Calculated properties

CsNdO2 (R-3m, #166), at p = 8 GPa / SevenNet-0+D3(BJ) (machine-learned potential) (remark: without LO-TO splitting) / highest zone-center phonon frequency: 465 cm⁻¹
SrNiF6 (R-3m, #166), at p = 16 GPa / PET-OMAD-S (machine-learned potential) (remark: without LO-TO splitting) / highest zone-center phonon frequency: 687 cm⁻¹
CuNb2S5O (P1, #1), uniaxial [010] strain of +4.5%, laterally clamped / PET-OMAD-S (machine-learned potential) (remark: without LO-TO splitting) / highest zone-center phonon frequency: 634 cm⁻¹
PtPdSi4 (P4/mmm, #123) / DFT-HSE06 (remark: without LO-TO splitting) / highest zone-center phonon frequency: 406 cm⁻¹